La16Mo7TeO48 in No. 8 / HSE06 hybrid DFT / calculated band gap with spin-orbit coupling 4.52 eV / density 5.42 g/cm³ / energy above competing phases 81 meV/atom
silver mercury sulfide AgHgS in No. 14 / r2SCAN meta-GGA / bulk modulus 22 GPa
Ag3Sb4Te8 in No. 10 / r²SCAN+rVV10 / net magnetic moment 0.01 μB/atom
yttrium iridium oxide YIrO4 in No. 14, neutral O-site vacancy, oxygen chemical potential at its upper limit / r2SCAN meta-GGA / formation energy 2.27 eV
calcium metavanadate (CaV2O6) in No. 12 / r2SCAN meta-GGA / density 3.10 g/cm³ / energy above competing phases -11 meV/atom / cohesive energy 5.98 eV/atom
intermetallic LuThNi10 in No. 47 / r2SCAN meta-GGA / calculated band gap 0.00 eV
intermetallic Dy4CrGa12(1 1 1) slab in No. 229 / RPBE (remark: on the Dy4Ga9 side of (111), next to Cr and Dy, at a higher saddle than the lowest, with the bond at 1.23 Å) / transition-state energy for splitting N2 in RPBE 0.91 eV
potassium tin selenide K2Sn2Se5 in No. 15 / HSE06 hybrid DFT / calculated band gap 1.68 eV
zirconium tin oxide Zr26SnO54 in No. 166 / r2SCAN meta-GGA / energy to sulfide it with H2S 0.26 eV per H₂S
wurtzite-stannite copper magnesium tin sulfide / r2SCAN meta-GGA / net magnetic moment 0.00 μB/atom
Bi2TeS2 in No. 62 / HSE06 hybrid DFT / calculated least direct gap 1.76 eV
dihafnium sulfide (Hf2S) in No. 12 / r2SCAN meta-GGA / shear modulus 52 GPa / Young's modulus 134 GPa